Rb2ZnSiO4 [Pc] / DFT (PBE) / heat of formation -2.06 eV atom⁻¹
PtTbGe [Pnma] / DFT (PBE) / heat of formation -1.12 eV atom⁻¹
PdCsPS$_{4}$ [I4/mcm] / DFT (PBE) / heat of formation -0.69 eV atom⁻¹
SnLuLi [P6$_{3}$mc] / r2SCAN meta-GGA / heat of formation -0.67 eV atom⁻¹
Fe$_{3}$Sm$_{4}$GeO$_{12}$ [R$\bar{3}$] / HSE06 hybrid DFT / heat of formation -2.63 eV atom⁻¹
BaTlCsTe$_{3}$ [Cmcm] / DFT (PBE) / heat of formation -0.96 eV atom⁻¹
Hf$_{3}$ScN$_{5}$ [Cm] / r²SCAN+rVV10 / heat of formation -2.02 eV atom⁻¹
Cu$_{2}$GdCaGe$_{2}$ [P$\bar{3}$m1] / r2SCAN meta-GGA / heat of formation -0.62 eV atom⁻¹
SiO$_{2}$ [Immm] / r2SCAN meta-GGA / heat of formation -2.89 eV atom⁻¹ [measured: SiO2 (α-quartz): formation enthalpy -910.7 kJ/mol (298 K, assessed for consistency with phase equilibria)]
SbBr$_{3}$ [R3c] / r2SCAN meta-GGA / heat of formation -0.67 eV atom⁻¹ [measured: SbBr3 (orthorhombic): formation enthalpy -259.4 kJ/mol, or -0.6721 eV/atom (298 K)]
OsK$_{2}$Cl$_{4}$F$_{2}$ [I4/mmm] / r²SCAN+rVV10 / heat of formation -1.83 eV atom⁻¹
LiBaF3 [Pm-3m] / r²SCAN+rVV10 / heat of formation -3.85 eV atom⁻¹